Computed values

## Ti6O [P-31c], (11-22) surface, ending in 3 Ti over O
DFT (r2SCAN) results
vacuum work function: 3.93 eV

## Lu₃Ga₅O₁₂ (lutetium gallium garnet) [Ia3̄d, #230], magnesium at the gallium position, 16a (0, 0, 0)
r2SCAN with HSE06 band edges results
remark: further charges may be stable
FWHM at 300 K of the luminescence from electron capture by a centre of charge 0: 0.68 eV

## KSi2P3 [C2/c], (11-1) surface, ending in Si over 2 P and 2 P
DFT (r2SCAN) results
displacement of surface silicon atoms away from the middle of the slab: -0.65 angstrom

## Sb₃AsSe₆(101̄) [P2₁/m, #11], outermost layer Se, subsurface Sb
r2SCAN+rVV10 results
displacement of surface selenium atoms away from the middle of the slab: -0.04 angstrom

## V₆MnGa(110) [Pm3̄, #200], outermost layer half a plane of V, subsurface 2 V and MnGa
DFT (r2SCAN) results
tensile surface stress τ averaged over in-plane directions: 0.2 N/m

## CaC2-type yttrium dicarbide, neutral vacant carbon site, under carbon-rich conditions
DFT (r2SCAN) results
formation energy before geometry optimization: 1.59 eV

## Pt₂Te₃ [R3̄m, #166]
r2SCAN+rVV10 results
N(EF) with SOC: 0.26 per eV per atom

## NaPO₃NH₃ (monosodium phosphoramidate) [P6₃, #173], carbon at the nitrogen position
r2SCAN with HSE06 band edges results
FWHM at 300 K of the luminescence from electron capture by a centre of charge 0: 1.50 eV

## SrCu₃O₄(111) [Cmmm, #65], outermost layer O, subsurface Cu, O and SrCu, from the bulk band edges
hybrid DFT (HSE06) results
electron affinity: 2.67 eV

## Ba₃GeO(001) [Pnma, #62], outermost layer 2 Ba, subsurface Ba
r2SCAN+rVV10 results
γ_surf: 0.61 J m⁻²

## Cu₂MoTe₄ [I4̄2m, #121]
r2SCAN+rVV10 results
monolayer electron affinity χ: 4.28 eV
monolayer thickness between outermost atomic centers: 3.10 angstrom
layer strain upon isolation from the bulk: 0.3 %
centre-to-centre layer separation in the crystal: 5.88 angstrom
distance of closest approach between atoms of different layers: 3.97 angstrom

## wurtzite AlN [P63mc], Si on Al's site next to a vacancy of Al
PBE0 results
remark: v_Al can rearrange into a lower defect
E_bind (> 0 is attractive) for Si_Al⁺ + Va_Al⁺ -> (Si_Al-Va_Al)²⁺: -0.43 eV
E_bind (> 0 is attractive) for Si_Al⁺ + Va_Al⁰ -> (Si_Al-Va_Al)⁺: 0.37 eV
E_bind (> 0 is attractive) for Si_Al⁺ + Va_Al⁻ -> (Si_Al-Va_Al)⁰: 1.04 eV
E_bind (> 0 is attractive) for Si_Al⁺ + Va_Al²⁻ -> (Si_Al-Va_Al)⁻: 1.40 eV
E_bind (> 0 is attractive) for Si_Al⁺ + Va_Al³⁻ -> (Si_Al-Va_Al)²⁻: 1.83 eV

## T2-MgAl₂C₂, dysprosium at the magnesium position, in the growth limit that most favours this defect
r2SCAN with HSE06 band edges results
remark: further charges may be stable
formation energy with the Fermi level at midgap: 0.64 eV

## CdTe₁₋ₓSeₓ (x = 0.886) [F4̄3m, #216], random mixed crystal
hybrid DFT (HSE06) results
calculated Eg: 1.47 eV

## hexagonal gallium nitride, pair made of aluminum at the gallium position and the beryllium interstitial
DFT (r2SCAN) results
E_bind (> 0 is attractive) for Al_Ga⁰ + Beᵢ²⁺ -> (Al_Ga-Beᵢ)²⁺: -0.01 eV

## CsLiHgTe₂ [I4̄m2, #119], nitrogen at the tellurium position, in the growth limit that most favours this defect
r2SCAN+rVV10 with HSE06 band edges results
formation energy with the Fermi level at midgap: 4.12 eV

## Ba₂Ni₃ [P3̄m1, #164]
r2SCAN+rVV10 results
E_form: 0.00 eV/atom

## alpha-quartz SiO2 [P3221], C on O's site next to interstitial Na
hybrid DFT (HSE06) results
remark: C_O–Na_i(+2) may not be converged
E_bind (> 0 is attractive) for C_O⁺ + Naᵢ⁺ -> (C_O-Naᵢ)²⁺: -0.27 eV

## Er₃CuSiS₇(101̄0) [P6₃, #173], outermost layer S, subsurface S and Er, from the bulk band edges
DFT (r2SCAN) results
remark: 4f levels left out
IP: 5.87 eV

## K3Ge(OH)S3·H2O [P-1], H vacancy, site 2i at 0.36 0.08 0.38, in equilibrium with the phases into which the crystal would decompose
r2SCAN with HSE06 band edges results
remark: further charges may be stable
formation energy in the 0 charge state with the Fermi level at the valence band maximum: 1.96 eV
formation energy in the -1 charge state with the Fermi level at the valence band maximum: 2.93 eV

## CoSb2-type rhodium diphosphide, silicon at the phosphorus position, 4e site at (0.17, 0.12, 0.81), most favorable growth conditions for the defect
r2SCAN with HSE06 band edges results
formation energy with the Fermi level at midgap: 0.65 eV

## InSe₃ [P1, #1], iodine at the selenium position, 1a (0.56, 0.9, 0.86)
r2SCAN+rVV10 with HSE06 band edges results
E(-/+) - E_VBM: 0.91 eV
E_CBM - E(-/+): 0.50 eV

## ZnIn2Se4 [I-4], neutral Zn vacancy, Zn-rich
r2SCAN+rVV10 results
formation energy: 3.66 eV

## LaVO4 [P21/c], interstitial H
r2SCAN with HSE06 band edges results
no-phonon line energy for hole trapping by the defect in charge state 0: 3.81 eV
relaxation energy for hole capture in charge state 0: 1.13 eV
avg. phonon energy (h⁺ capture at q = 0): 76 meV
Huang–Rhys factor S (lower bound, hole capture, q = 0): 14.9
crossing-point barrier for nonradiative multiphonon hole capture by the center in charge state 0: 1.59 eV
luminescence band maximum for radiative capture of a hole by the defect with charge 0: 2.68 eV

## TiAsS₄ [P2/m, #10]
r2SCAN+rVV10 results
exfoliation energy (E_exf): 18.5 meV/Å^2
E_exfoliation: 64 meV atom⁻¹
monolayer density of states at the Fermi level: 0.33 per eV per atom
work function of the layer: 6.20 eV
monolayer thickness between outermost atomic centers: 2.78 angstrom

## HfSiO₄ (hafnium silicate) [I4₁/amd, #141], phosphorus at the silicon position
hybrid DFT (HSE06) results
net spin moment at charge +1: 0 μB
net spin moment at charge -1: 0 μB

## HfNb₃O₆ [R3̄, #148], nitrogen at the oxygen position, at (0.02, 0.2, 0.67), Wyckoff 18f, defect E_form minimized over allowed chemical potentials
r2SCAN with HSE06 band edges results
remark: further charges may be stable
formation energy with the Fermi level at midgap: 1.05 eV

## beta-gallium(III) oxide, pair made of carbon at the oxygen position and lithium at the gallium position
PBE0 results
E_bind (> 0 is attractive) for C_O⁴⁺ + Li_Ga²⁻ -> (C_O-Li_Ga)²⁺: 4.55 eV

## CaY₂ZrO₆ [R3, #146], vacant calcium site
r2SCAN with HSE06 band edges results
remark: further charges may be stable
number of unpaired spins in charge state +3: 1
number of unpaired spins in charge state +2: 0.00
number of unpaired spins in charge state -1: 1
number of unpaired spins in charge state -2: 0.00

## HfZrO4 [I41md], (101) surface, ending in 2 O over 2 O and Hf3Zr, from the bulk band edges
DFT (r2SCAN) results
IP: 7.61 eV

## Ba3MgSb2O9 [P63/mmc], (10-10) surface, ending in half a plane of Ba2Mg2 over O, from the bulk band edges
DFT (r2SCAN) results
electron affinity: 0.82 eV

## K₂AgAs₃Se₆ [P2₁/c, #14], antisite arsenic on the silver sublattice
r2SCAN+rVV10 with HSE06 band edges results
remark: further charges may be stable
FWHM at 300 K of the luminescence from electron capture by a centre of charge +2: 0.41 eV